Calculated properties

When the reaction Ru(EtCp)(dmpd)* + O* → Ru(CH3C(CH)CHC(CH2)CH3)(EtCp)* + OH* on Ru(0001) precovered with 7.5 O per nm² (1.59 nm² cell, dmpd: 2,4-dimethylpentadienyl) is calculated with rev-vdW-DF2, the C-H distance in the transition state (breaking bond) is 1.51 Å, the H-O distance in the transition state (forming bond) is 1.33 Å, the magnitude of the transition state's imaginary frequency (rigid slab) is 1406 cm-1, the net Bader charge on the adsorbate in the transition state is -0.30 e and the zero-point correction to the forward barrier is -0.18 eV.